First-principles data

Compound; Symmetry; Method; Remark; Highest zone-center phonon frequency [cm-1]
orthorhombic Sc2PtPdGa4; Amm2, no. 38; PBEsol; without LO-TO splitting; 241
orthorhombic WIrCo2; Cmcm, no. 63; PBEsol; without LO-TO splitting; 279
monoclinic Mn2Pd3Au6; C2/m, no. 12; PET-OMat-S (machine-learned potential); without LO-TO splitting; 166
tetragonal FrLiMgTe2; I-4m2, no. 119; PET-MAD-S 1.6 (machine-learned potential); without LO-TO splitting; 308
orthorhombic Ta6Mo5Co; Immm, no. 71; MACE-MPA-0 (machine-learned potential); without LO-TO splitting; 235
tetragonal Ti3WCo2; P4/mmm, no. 123; PBEsol; without LO-TO splitting; 329
orthorhombic Ca2SnSe4; Pbam, no. 55; PBEsol; without LO-TO splitting; 232
rhombohedral LaY2ScIn4; R-3m, no. 166; PET-OMAD-S (machine-learned potential); without LO-TO splitting; 151
tetragonal Sr2PdGa10; I4/mmm, no. 139; PET-OMAD-S (machine-learned potential); without LO-TO splitting; 227
tetragonal Co2AgCu; I4/mmm, no. 139; MACE-MPA-0 (machine-learned potential); without LO-TO splitting; 225
orthorhombic K5H4F; Immm, no. 71; PET-MAD-S 1.6 (machine-learned potential); without LO-TO splitting; 768
cubic RuFeIrSi; F-43m, no. 216; PET-OMat-S (machine-learned potential); without LO-TO splitting; 265
tetragonal Zr5VRu4; P4/mmm, no. 123; SevenNet-0 (machine-learned potential); "not the ground state; without LO-TO splitting"; 210
tetragonal Sr4CaZn; P4/mmm, no. 123; PET-MAD-S 1.6 (machine-learned potential); without LO-TO splitting; 131
Sc4TiN5; I4/mmm; PBEsol; without LO-TO splitting; 631
orthorhombic CaScNi2Al4; Amm2, no. 38; PET-OMat-S (machine-learned potential); without LO-TO splitting; 354
Zr6RuIn; R-3; PBEsol; without LO-TO splitting; 231
monoclinic HgZn2Se3; Cc, no. 9; Stillinger-Weber (force field); without LO-TO splitting; 324
tetragonal HfNb2VC4; I4/mmm, no. 139; MACE-MPA-0 (machine-learned potential); without LO-TO splitting; 619
rhombohedral RbAu3Si; R3m, no. 160; SevenNet-0 (machine-learned potential); without LO-TO splitting; 245
rhombohedral TaMo6; R-3m, no. 166; PET-MAD-S 1.6 (machine-learned potential); without LO-TO splitting; 201
tetragonal Co3NiCu3; I4mm, no. 107; PET-OMat-S (machine-learned potential); without LO-TO splitting; 277
triclinic Ba2PN3; P-1, no. 2; MACE-MPA-0+D3(BJ) (machine-learned potential); without LO-TO splitting; 885
Ca3MgAg2; P4/mmm; PET-MAD-S 1.6 (machine-learned potential); without LO-TO splitting; 207
monoclinic Rb2CaZn2Se4; C2/m, no. 12; SevenNet-l3i5 (machine-learned potential); without LO-TO splitting; 225
tetragonal Pb2CdSSe2; I4mm, no. 107; PET-OMat-S (machine-learned potential); without LO-TO splitting; 181
SrCl4; P-1; PBEsol; without LO-TO splitting; 361
SrMgSe2; R-3m; PET-MAD-S 1.6 (machine-learned potential); without LO-TO splitting; 267
orthorhombic InGaSe2; Pmm2, no. 25; MACE-MPA-0+D3(BJ) (machine-learned potential); without LO-TO splitting; 282
monoclinic Mg7In2Ga2; C2/m, no. 12; PBEsol; without LO-TO splitting; 287
orthorhombic ZrNb2VN4; Imm2, no. 44; MACE-MPA-0 (machine-learned potential); without LO-TO splitting; 604
hexagonal CaMgAl; P-62m, no. 189; PBEsol; without LO-TO splitting; 274